Formula, Space group, Functional, E_form [eV per atom], experiment
monoclinic Ba2TlPb, "P21/m, #11", r2SCAN meta-GGA, -0.67, -
orthorhombic Mn4ZnGa3, "Pmmm, #47", r2SCAN meta-GGA, -0.20, -
orthorhombic Er2Au, "Pnma, #62", r2SCAN meta-GGA, -0.76, -
melilite-type Eu2Be2SiO7, -, r2SCAN meta-GGA, -3.13, -
Ba6PdAg2, P21/c, r2SCAN meta-GGA, -0.26, -
monoclinic Li2CoP4O12, "C2/c, #15", r2SCAN+U, -2.38, -
AgBiSe2, R-3m, r2SCAN+rVV10, -0.18, "AgBiSe2 (P-3m1): formation enthalpy = -94.1 kJ/mol, or -0.244 eV/atom (298 K, EMF)"
orthorhombic SrCa4Pd, "Immm, #71", r2SCAN meta-GGA, -0.22, -
monoclinic CeY2I6, "C2/m, #12", r2SCAN+rVV10, -1.47, -
LiRaP, Pnma, r2SCAN+rVV10, -0.99, -
monoclinic LiCuCo3O8, "C2/m, #12", r2SCAN+U, -0.99, -
orthorhombic Cu2Au3In, "Cmmm, #65", r2SCAN meta-GGA, -0.08, -
Rb4ScNp3Te8, R-3m, r2SCAN+rVV10, -1.43, -
orthorhombic TlPdPuSe3, "Cmcm, #63", r2SCAN+rVV10, -0.99, -
monoclinic AcInO2Se, "P21/m, #11", r2SCAN meta-GGA, -2.36, -
monoclinic Tl3LaY2Se6, "C2/m, #12", r2SCAN+rVV10, -1.61, -
Ca4SiBr4, C2/m, r2SCAN+rVV10, -1.73, -
La4Co3RuSi4, P-4m2, r2SCAN meta-GGA, -0.69, -
monoclinic CsBaPTe4, "P21/m, #11", r2SCAN+rVV10, -0.90, -
orthorhombic ZrCoGa2, "Cmcm, #63", r2SCAN meta-GGA, -0.52, -
orthorhombic SrYAgTe2S, "Cmcm, #63", r2SCAN+rVV10, -1.56, -
orthorhombic BaTeS3, "Pna21, #33", r2SCAN+rVV10, -1.08, -
monoclinic PbMoBr6, "C2/m, #12", r2SCAN+U+rVV10, -0.75, -
cubic Ir7Pt, "Fm-3m, #225", r2SCAN meta-GGA, 0.05, -
hexagonal La3Mg3PdAu2, "P-62m, #189", r2SCAN meta-GGA, -0.68, -
rhombohedral K2AgAsI6, "R3, #146", r2SCAN+rVV10, -0.77, -
Cs2P3Se6, P21/c, r2SCAN+rVV10, -0.63, -
trigonal Sc2Ir3Ga, "P-3m1, #164", r2SCAN meta-GGA, -0.94, -
orthorhombic Sc5Ga2As2, "Cmce, #64", r2SCAN meta-GGA, -1.07, -
orthorhombic Sc5Ni2, "Ibam, #72", r2SCAN meta-GGA, -0.26, -
tetragonal GdCu2ScO2Se2, "P4mm, #99", r2SCAN meta-GGA, -2.07, -
orthorhombic C5H6NO3P, "Pna21, #33", r2SCAN+rVV10, -0.60, -